DFT-r2SCAN gives an O atom (bonded to 2 In and 2 Zn; 3.35 Å from the defect) at interstitial H (charge +1; as a hydroxyl; nearest metals Zn at 2.4 Å, Zn at 2.4 Å, In at 2.6 Å, Ga at 2.7 Å and In at 2.9 Å) in amorphous indium gallium zinc oxide with an atomic ratio of In:Ga:Zn = 5:1:6 (remark: such values missed their lab check; a learned potential made the glass) a ¹⁷O quadrupole coupling C_Q (eQV_zz/h) of 3.02 MHz and an electric-field-gradient (EFG) asymmetry η of 0.45.
DFT-r2SCAN gives interstitial H near the interface of SiO2 on Ge(001) (4.2 Å into the Ge from interface 2, bonded to 2 Ge at charge +1, bonded to 1 Ge at charge -1, Fermi level at the VBM of Ge, against H2 molecules) (remark: one site in one model; not checked against measurements) a formation energy of the defect with charge q = 0 of 1.32 eV.
r2SCAN-D4/SMD//B3LYP-D4 with no outer waters and a literature proton hydration energy gives the aqueous equilibrium [Pt(NO3)(H2O)3]⁺ ⇌ [Pt(NO3)(OH)(H2O)2] + H⁺ (ligand, in any protonation state: nitrate) (remark: the same calculation in ωB97M-V/SMD missed its lab check; the method's mean absolute error on like measurements is 4.0 log units) a pK_a at 25 °C of -1.2.
r2SCAN+rVV10 gives the reaction Ge-Se + HCl → Ge-Cl + H-Se of one molecule with one Ge-Se bond in amorphous GeSe2 network (bond with the minimum transition-state energy among those sampled) (remark: barely checked against measurements; a learned potential made the glass; probably about 0.2 eV too low, to judge by coupled cluster on molecules) a transition-state energy above the molecule's lowest state beside the bond of 0.67 eV.
DFT-PBEsol gives Pt randomly substituted for Cu in Cu (copper) in Fm-3m (N_defects/N_sites = 2.9/100) a r.m.s. atomic displacement √⟨u²⟩ relative to the lattice sites of 0.03 Å and a largest principal strain against the perfect crystal at equal volume, in any cell, uncertain by up to 2 points of 1.6 %.
PBE0-D3(BJ) on r2SCAN+rVV10 geometries gives one N2 molecule in amorphous MgSiO3 network (site of lowest insertion energy in one supercell, nearest atom of the unperturbed glass 2.36 Å from its center, tightest contact N–Mg 2.30 Å) (remark: not checked against measurements; a learned potential made the glass) an E_sol (vs. free gas, < 0 if bound) of 0.45 eV.
DD-r2SCAN gives Ag on Si's site in α-quartz SiO2 in P3221 (net spin 1 μB at charge -2 and 0 μB at charge -3, in a metastable form at charge -3) (remark: an unsure charge correction; such values missed their lab check) a structural relaxation energy of the q = -2 state from the atomic positions of the q = -3 state of 2.11 eV and a structural relaxation energy of the q = -3 state from the atomic positions of the q = -2 state of 1.58 eV.
transition-state theory on rev-vdW-DF2//r2SCAN+rVV10 gives the reaction Ge-H* + GaMe3 → Ge-GaMe2* + CH4 (ligand exchange on a hydrogen-ended surface) on Ge(100)-(2×1):H, one H per surface dimer atom (in-plane supercell area 1.28 nm²) (remark: not checked against measurements) a log10 of the rate constant in s⁻¹ from the adsorbed state at 300 °C of 5.5 and a log10 of the rate constant in s⁻¹ from the adsorbed state at 400 °C of 6.5.
r2SCAN+rVV10 predicts that monoclinic (P21/c) ZrO2 with Na on 6.25% of the cation sites and compensating vacancies on 4.69% of the O sites (stress-free, one quasi-random Zr30Na2O61 cell) (remark: not checked against measurements) has a total energy relative to the ferroelectric orthorhombic phase (Pca21) of -40.1 meV per formula unit.
DFT-r2SCAN gives In_Sn-V_O in romarchite (tin monoxide) (charge state -1) (remark: such values missed their lab check, which had only other elements) an initial-state Sn 3d core-level binding-energy shift relative to the perfect crystal, averaged over 2 atoms 2.7 Å from the defect center of -0.21 eV, a Sn 3d EB(defective) − EB(pristine) in the initial-state picture for an atom 2.8 Å from the defect centre of -0.24 eV, a mean Sn 3d BE shift vs. defect-free bulk in the initial-state approximation (2 atoms 3.8 Å from the defect centre, lower-valued of 2 groups at this distance) of -0.22 eV, a tin 3d initial-state chemical shift in binding energy, referenced to the perfect lattice and averaged over the 2 atoms in the higher-valued of 2 distinct sets lying 3.8 Å from the centre of the defect of -0.15 eV, an initial-state Sn 3d core-level binding-energy shift relative to the perfect crystal, averaged over 2 atoms 3.9 Å from the defect center of -0.22 eV and an initial-state Sn 3d core-level binding-energy shift relative to the perfect crystal, averaged over 2 atoms 4.6 Å from the defect center of -0.11 eV.
PBEsol ΔSCF on HSE06 geometries gives an O atom (bonded to 3 Al at 1.80 to 1.84 Å; 3.0 Å from the defect's centre; 1.8 Å into the amorphous Al2O3 from the interface) at an As dangling bond (backed by one Al, one Ga and one In) with O in place of the As (charge 0; 0.7 Å into the In0.5Ga0.5As from the interface) in a stack of Al2O3 on As-terminated In0.5Ga0.5As(001) (remark: atoms' shifts narrowly missed their lab check; one small model of the interface; the alloy is an ordered stand-in) a core-level shift (CLS) of O 1s from its mean binding energy inside the pristine (defect-free) amorphous Al2O3 of -0.37 eV, an initial-state O 1s CLS vs. the mean line of the defect-free a-Al2O3 interior of -0.05 eV and a core-hole relaxation contribution to the O 1s chemical shift vs. the defect-free a-Al2O3 interior average of -0.32 eV.
r2SCAN molecular dynamics gives the recoil ejection of H from the surface of initially bare W(110), then modified (added H: 7.1 per nm²) (kick along the outward normal to the H atom, which has 3 H-W bonds to the surface and is outermost, 0.85 nm² cell at 0 K) (remark: not checked against measurements) an estimated kinetic energy remaining in the outward motion of H once free of the surface, given a recoil of 3.254 eV of 0.08 eV and an estimated kinetic energy remaining in the outward motion of H once free of the surface, given a recoil of 4.695 eV of 1.54 eV.
r2SCAN+rVV10 gives the reaction O(surface) + H2S(g) → S(surface) + H2O(g) on initially bare tetragonal SrTiO3(001), TiO2-ended, after replacing 14.9 O per nm² by S (1.21 nm² cell) (remark: not checked against measurements; a rebuilt layer, which a real surface needn't reach) a mean energy of reaction for building up this coverage from zero of 0.25 eV and an avg. reaction energy, initial coverage 9.9 nm⁻², final coverage as stated of 0.44 eV.
DFT-r2SCAN gives a free-standing 0.64 nm diameter [10-10] nanowire of Pd2Al3 in P-3m1 (15 atoms per repeat, as Al9Pd6, 300 K, current along the wire, by projection on atomic spheres) (remark: partly reconstructed from the ideal cut) a ballistic conductance fraction at undercoordinated sites of 98.0 %.
PBEsol on HSE06 geometries gives Cr on Al's site in α-Al2O3 in R-3c (charge -2, spin 5/2, about C3 symmetry) a total net spin on aluminum atoms of 0.12 electrons, a total net spin on chromium atoms of 4.24 electrons and a total net spin on oxygen atoms of 0.64 electrons.
harmonic transition-state theory on optB88-vdW//rev-vdW-DF2 predicts that HCOOH(ads) → HCOO(ads) + H(ads) on acetylacetonate-covered Ir(111) (1.9 ligands/nm²) (1.61 nm² cell, acac: acetylacetonate) (remark: the same calculation in rev-vdW-DF2 missed its lab check on clean surfaces' barriers) has a log₁₀ of the forward rate constant kf (s⁻¹) at 200 °C of 10.5, a log₁₀ of the forward rate constant kf (s⁻¹) at 300 °C of 10.9, a log₁₀ of the forward rate constant kf (s⁻¹) at 400 °C of 11.2 and a log10 of the backward rate constant in site⁻¹ s⁻¹ at 300 °C and unit coverages of 5.5.